With r2SCAN+U, we obtain for K2Co(HPO3)2·2H2O in C2/m, No. 12 a lattice vibrational free energy at 50 K of 145 meV/atom, a lattice vibrational free energy at 100 K of 143 meV/atom, a lattice vibrational free energy at 200 K of 133 meV/atom, a lattice vibrational free energy at 298 K of 118 meV/atom, a lattice vibrational free energy at 600 K of 44 meV/atom and a lattice vibrational free energy at 1000 K of -101 meV/atom.
Calculations on BaMnRhO6 in P312 with DFT (r2SCAN) yield a lattice vibrational free energy at 50 K of 66 meV/atom, a lattice vibrational free energy at 100 K of 64 meV/atom, a lattice vibrational free energy at 200 K of 54 meV/atom, a lattice vibrational free energy at 298 K of 36 meV/atom, a lattice vibrational free energy at 600 K of -53 meV/atom and a lattice vibrational free energy at 1000 K of -226 meV/atom.
Calculations on Ni2ZrP2 in I4/mmm, No. 139 with DFT (r2SCAN) yield a lattice vibrational free energy at 50 K of 42 meV/atom, a lattice vibrational free energy at 100 K of 40 meV/atom, a lattice vibrational free energy at 200 K of 26 meV/atom, a lattice vibrational free energy at 298 K of 2 meV/atom, a lattice vibrational free energy at 600 K of -112 meV/atom and a lattice vibrational free energy at 1000 K of -321 meV/atom.
Calculations on cubic sodium antimonide in Fm-3m, No. 225 with r2SCAN+rVV10 yield a lattice vibrational free energy at 50 K of 21 meV/atom, a lattice vibrational free energy at 100 K of 15 meV/atom, a lattice vibrational free energy at 200 K of -12 meV/atom, a lattice vibrational free energy at 298 K of -50 meV/atom, a lattice vibrational free energy at 600 K of -211 meV/atom and a lattice vibrational free energy at 1000 K of -484 meV/atom.
Calculations on In2FeO4 in I41/amd, No. 141 with r2SCAN+U yield a lattice vibrational free energy at 50 K of 58 meV/atom, a lattice vibrational free energy at 100 K of 56 meV/atom, a lattice vibrational free energy at 200 K of 46 meV/atom, a lattice vibrational free energy at 298 K of 28 meV/atom, a lattice vibrational free energy at 600 K of -65 meV/atom and a lattice vibrational free energy at 1000 K of -246 meV/atom.
With DFT (r2SCAN), we obtain for Ag2Mn3S6 in C2/m a lattice vibrational free energy at 50 K of 34 meV/atom, a lattice vibrational free energy at 100 K of 29 meV/atom, a lattice vibrational free energy at 200 K of 10 meV/atom, a lattice vibrational free energy at 298 K of -19 meV/atom, a lattice vibrational free energy at 600 K of -151 meV/atom and a lattice vibrational free energy at 1000 K of -386 meV/atom.
Calculations on Hf2N2Se in P-3m1, No. 164 with DFT (r2SCAN) yield a lattice vibrational free energy at 50 K of 57 meV/atom, a lattice vibrational free energy at 100 K of 55 meV/atom, a lattice vibrational free energy at 200 K of 42 meV/atom, a lattice vibrational free energy at 298 K of 21 meV/atom, a lattice vibrational free energy at 600 K of -81 meV/atom and a lattice vibrational free energy at 1000 K of -272 meV/atom.
Calculations on OsTb6I10 in P-1, No. 2 with r2SCAN+rVV10 yield a lattice vibrational free energy at 50 K of 15 meV/atom, a lattice vibrational free energy at 100 K of 6 meV/atom, a lattice vibrational free energy at 200 K of -28 meV/atom, a lattice vibrational free energy at 298 K of -73 meV/atom, a lattice vibrational free energy at 600 K of -257 meV/atom and a lattice vibrational free energy at 1000 K of -560 meV/atom.
Calculations on TaZrCrO6 in P42nm, No. 102 with r2SCAN+U yield a lattice vibrational free energy at 50 K of 70 meV/atom, a lattice vibrational free energy at 100 K of 69 meV/atom, a lattice vibrational free energy at 200 K of 61 meV/atom, a lattice vibrational free energy at 298 K of 47 meV/atom, a lattice vibrational free energy at 600 K of -34 meV/atom and a lattice vibrational free energy at 1000 K of -195 meV/atom.
Calculations on reidite (ZrSiO4) in I41/a with DFT (r2SCAN) yield a lattice vibrational free energy at 50 K of 89 meV/atom, a lattice vibrational free energy at 100 K of 89 meV/atom, a lattice vibrational free energy at 200 K of 84 meV/atom, a lattice vibrational free energy at 298 K of 73 meV/atom, a lattice vibrational free energy at 600 K of 9 meV/atom and a lattice vibrational free energy at 1000 K of -127 meV/atom.
Calculations on Pb3Rb2I8 in C2/m, No. 12 with r2SCAN+rVV10 yield a lattice vibrational free energy at 50 K of 7 meV/atom, a lattice vibrational free energy at 100 K of -6 meV/atom, a lattice vibrational free energy at 200 K of -50 meV/atom, a lattice vibrational free energy at 298 K of -105 meV/atom, a lattice vibrational free energy at 600 K of -321 meV/atom and a lattice vibrational free energy at 1000 K of -668 meV/atom.
Calculations on Bi5Y3O12 in I-43m, No. 217 with DFT (r2SCAN) yield a lattice vibrational free energy at 50 K of 53 meV/atom, a lattice vibrational free energy at 100 K of 50 meV/atom, a lattice vibrational free energy at 200 K of 37 meV/atom, a lattice vibrational free energy at 298 K of 15 meV/atom, a lattice vibrational free energy at 600 K of -92 meV/atom and a lattice vibrational free energy at 1000 K of -289 meV/atom.
Calculations on MnNaSb in P4/nmm, No. 129 with DFT (r2SCAN) yield a lattice vibrational free energy at 50 K of 24 meV/atom, a lattice vibrational free energy at 100 K of 19 meV/atom, a lattice vibrational free energy at 200 K of -5 meV/atom, a lattice vibrational free energy at 298 K of -39 meV/atom, a lattice vibrational free energy at 600 K of -190 meV/atom and a lattice vibrational free energy at 1000 K of -449 meV/atom.
With r2SCAN+U, we obtain for CrSrF4 in I4/mcm, No. 140 a lattice vibrational free energy at 50 K of 45 meV/atom, a lattice vibrational free energy at 100 K of 43 meV/atom, a lattice vibrational free energy at 200 K of 29 meV/atom, a lattice vibrational free energy at 298 K of 5 meV/atom, a lattice vibrational free energy at 600 K of -106 meV/atom and a lattice vibrational free energy at 1000 K of -312 meV/atom.
With DFT (r2SCAN), we obtain for ordered Na0.5Li0.5NbSe2 in P-3m1, No. 164 a lattice vibrational free energy at 50 K of 36 meV/atom, a lattice vibrational free energy at 100 K of 33 meV/atom, a lattice vibrational free energy at 200 K of 18 meV/atom, a lattice vibrational free energy at 298 K of -8 meV/atom, a lattice vibrational free energy at 600 K of -130 meV/atom and a lattice vibrational free energy at 1000 K of -350 meV/atom.
With DFT (r2SCAN), we obtain for VTi5C6 in C2/m, No. 12 a lattice vibrational free energy at 50 K of 83 meV/atom, a lattice vibrational free energy at 100 K of 83 meV/atom, a lattice vibrational free energy at 200 K of 78 meV/atom, a lattice vibrational free energy at 298 K of 68 meV/atom, a lattice vibrational free energy at 600 K of 5 meV/atom and a lattice vibrational free energy at 1000 K of -133 meV/atom.
Calculations on RuPSe in P21/c with DFT (r2SCAN) yield a lattice vibrational free energy at 50 K of 47 meV/atom, a lattice vibrational free energy at 100 K of 46 meV/atom, a lattice vibrational free energy at 200 K of 35 meV/atom, a lattice vibrational free energy at 298 K of 16 meV/atom, a lattice vibrational free energy at 600 K of -85 meV/atom and a lattice vibrational free energy at 1000 K of -276 meV/atom.
Calculations on TiC2N6H12F6 in C2/m with r2SCAN+rVV10 yield a lattice vibrational free energy at 50 K of 197 meV/atom, a lattice vibrational free energy at 100 K of 195 meV/atom, a lattice vibrational free energy at 200 K of 188 meV/atom, a lattice vibrational free energy at 298 K of 176 meV/atom, a lattice vibrational free energy at 600 K of 116 meV/atom and a lattice vibrational free energy at 1000 K of -4 meV/atom.
With DFT (r2SCAN), we obtain for Y3NaSiS7 in P63, No. 173 a lattice vibrational free energy at 50 K of 42 meV/atom, a lattice vibrational free energy at 100 K of 40 meV/atom, a lattice vibrational free energy at 200 K of 26 meV/atom, a lattice vibrational free energy at 298 K of 2 meV/atom, a lattice vibrational free energy at 600 K of -111 meV/atom and a lattice vibrational free energy at 1000 K of -319 meV/atom.
Calculations on Cr2As in P4/nmm, No. 129 with DFT (r2SCAN) yield a lattice vibrational free energy at 50 K of 31 meV/atom, a lattice vibrational free energy at 100 K of 28 meV/atom, a lattice vibrational free energy at 200 K of 10 meV/atom, a lattice vibrational free energy at 298 K of -18 meV/atom, a lattice vibrational free energy at 600 K of -148 meV/atom and a lattice vibrational free energy at 1000 K of -381 meV/atom.
With r2SCAN+U, we obtain for FeMgSiO4 olivine a lattice vibrational free energy at 50 K of 81 meV/atom, a lattice vibrational free energy at 100 K of 80 meV/atom, a lattice vibrational free energy at 200 K of 74 meV/atom, a lattice vibrational free energy at 298 K of 61 meV/atom, a lattice vibrational free energy at 600 K of -12 meV/atom and a lattice vibrational free energy at 1000 K of -161 meV/atom.
Calculations on Ca10(PO4)6Se in P-3 with DFT (r2SCAN) yield a lattice vibrational free energy at 50 K of 81 meV/atom, a lattice vibrational free energy at 100 K of 79 meV/atom, a lattice vibrational free energy at 200 K of 70 meV/atom, a lattice vibrational free energy at 298 K of 54 meV/atom, a lattice vibrational free energy at 600 K of -28 meV/atom and a lattice vibrational free energy at 1000 K of -191 meV/atom.
With DFT (r2SCAN), we obtain for K2CaSi2O8C in P6322, No. 182 a lattice vibrational free energy at 50 K of 88 meV/atom, a lattice vibrational free energy at 100 K of 86 meV/atom, a lattice vibrational free energy at 200 K of 76 meV/atom, a lattice vibrational free energy at 298 K of 59 meV/atom, a lattice vibrational free energy at 600 K of -24 meV/atom and a lattice vibrational free energy at 1000 K of -187 meV/atom.
With DFT (r2SCAN), we obtain for Co3InSnS2 in R-3m a lattice vibrational free energy at 50 K of 40 meV/atom, a lattice vibrational free energy at 100 K of 37 meV/atom, a lattice vibrational free energy at 200 K of 22 meV/atom, a lattice vibrational free energy at 298 K of -4 meV/atom, a lattice vibrational free energy at 600 K of -122 meV/atom and a lattice vibrational free energy at 1000 K of -339 meV/atom.
With r2SCAN+U, we obtain for CoCa2SbO6 in P21/c, No. 14 a lattice vibrational free energy at 50 K of 63 meV/atom, a lattice vibrational free energy at 100 K of 62 meV/atom, a lattice vibrational free energy at 200 K of 54 meV/atom, a lattice vibrational free energy at 298 K of 38 meV/atom, a lattice vibrational free energy at 600 K of -47 meV/atom and a lattice vibrational free energy at 1000 K of -217 meV/atom.
Calculations on γ-NH4I with r2SCAN+rVV10 yield a lattice vibrational free energy at 50 K of 229 meV/atom, a lattice vibrational free energy at 100 K of 226 meV/atom, a lattice vibrational free energy at 200 K of 215 meV/atom, a lattice vibrational free energy at 298 K of 199 meV/atom, a lattice vibrational free energy at 600 K of 127 meV/atom and a lattice vibrational free energy at 1000 K of -4 meV/atom.
Calculations on Ca2PF in Pmmn, No. 59 with DFT (r2SCAN) yield a lattice vibrational free energy at 50 K of 39 meV/atom, a lattice vibrational free energy at 100 K of 37 meV/atom, a lattice vibrational free energy at 200 K of 23 meV/atom, a lattice vibrational free energy at 298 K of 0.0 meV/atom, a lattice vibrational free energy at 600 K of -114 meV/atom and a lattice vibrational free energy at 1000 K of -325 meV/atom.
With DFT (r2SCAN), we obtain for BaMg4Si3 in P4/mmm a lattice vibrational free energy at 50 K of 39 meV/atom, a lattice vibrational free energy at 100 K of 37 meV/atom, a lattice vibrational free energy at 200 K of 23 meV/atom, a lattice vibrational free energy at 298 K of -2 meV/atom, a lattice vibrational free energy at 600 K of -117 meV/atom and a lattice vibrational free energy at 1000 K of -330 meV/atom.
Calculations on orthorhombic LuAP with DFT (r2SCAN) yield a lattice vibrational free energy at 50 K of 75 meV/atom, a lattice vibrational free energy at 100 K of 73 meV/atom, a lattice vibrational free energy at 200 K of 66 meV/atom, a lattice vibrational free energy at 298 K of 53 meV/atom, a lattice vibrational free energy at 600 K of -23 meV/atom and a lattice vibrational free energy at 1000 K of -178 meV/atom.
With DFT (r2SCAN), we obtain for phenacite (beryllium silicate) a lattice vibrational free energy at 50 K of 111 meV/atom, a lattice vibrational free energy at 100 K of 111 meV/atom, a lattice vibrational free energy at 200 K of 108 meV/atom, a lattice vibrational free energy at 298 K of 101 meV/atom, a lattice vibrational free energy at 600 K of 53 meV/atom and a lattice vibrational free energy at 1000 K of -59 meV/atom.
Calculations on GaYO3 in C2/c, No. 15 with DFT (r2SCAN) yield a lattice vibrational free energy at 50 K of 65 meV/atom, a lattice vibrational free energy at 100 K of 63 meV/atom, a lattice vibrational free energy at 200 K of 54 meV/atom, a lattice vibrational free energy at 298 K of 37 meV/atom, a lattice vibrational free energy at 600 K of -51 meV/atom and a lattice vibrational free energy at 1000 K of -224 meV/atom.
With DFT (r2SCAN), we obtain for ZnSc2Se4 in Fd-3m a lattice vibrational free energy at 50 K of 29 meV/atom, a lattice vibrational free energy at 100 K of 25 meV/atom, a lattice vibrational free energy at 200 K of 5 meV/atom, a lattice vibrational free energy at 298 K of -26 meV/atom, a lattice vibrational free energy at 600 K of -163 meV/atom and a lattice vibrational free energy at 1000 K of -406 meV/atom.